DFT results

According to r2SCAN, ordered Ta0.5Nb0.5Pd2 [Pmmm] has a states at the Fermi level of 0.58 per eV per atom. At the r2SCAN level, Ga3Mg3PtSi2 [P-62m] shows a states at the Fermi level of 0.17 per eV per atom. According to r2SCAN, C14 Laves phase Li2Ca [P63/mmc] has a states at the Fermi level of 0.65 per eV per atom. According to r2SCAN, Yb2RhIrO6 [C2/m] has a states at the Fermi level of 0.74 per eV per atom. According to r2SCAN, AlMgNiPd [F-43m] has a states at the Fermi level of 0.45 per eV per atom. According to r2SCAN, Ir4MgZn8 [I4/mmm] has a states at the Fermi level of 0.29 per eV per atom. According to r2SCAN, Al2IrLa [R-3m] has a states at the Fermi level of 0.67 per eV per atom. At the r2SCAN level, ScZr [Pmmn] shows a states at the Fermi level of 1.35 per eV per atom. According to r2SCAN, FeGa2Ti6 [P-62m] has a states at the Fermi level of 0.96 per eV per atom. At the r2SCAN level, BaCa3Cu [Pm-3m] shows a states at the Fermi level of 0.66 per eV per atom. According to r2SCAN, KNpPtS3 [Cmcm] has a states at the Fermi level of 0.31 per eV per atom. According to r2SCAN, P3SZr4 [R-3m] has a states at the Fermi level of 0.42 per eV per atom. At the r2SCAN level, Au3Cd [Pm-3m] shows a states at the Fermi level of 0.29 per eV per atom. According to r2SCAN, ordered RhSb0.5As0.5 [P21/m] has a states at the Fermi level of 0.46 per eV per atom. According to r2SCAN, AgSn4Sr2Zn3 [P-4m2] has a states at the Fermi level of 0.30 per eV per atom. At the r²SCAN+rVV10 level, AcAs4LaTh2 [P2/m] shows a states at the Fermi level of 0.40 per eV per atom. According to r2SCAN, Ag6MgY [C2/m] has a states at the Fermi level of 0.40 per eV per atom. At the r2SCAN level, GaIn5Sc6 [Cmmm] shows a states at the Fermi level of 0.56 per eV per atom. At the r2SCAN level, L12 Rh3Th shows a states at the Fermi level of 0.77 per eV per atom. According to r2SCAN, AgGa3Sc4 [P4/mmm] has a states at the Fermi level of 0.58 per eV per atom. According to r2SCAN, Ag3GaZn3 [P-1] has a states at the Fermi level of 0.21 per eV per atom. According to r2SCAN, CaHgLi [Cmcm] has a states at the Fermi level of 0.56 per eV per atom. At the r2SCAN level, AuHf2N [Cmcm] shows a states at the Fermi level of 0.25 per eV per atom. According to r2SCAN, SnZr3 [Pmmn] has a states at the Fermi level of 0.76 per eV per atom.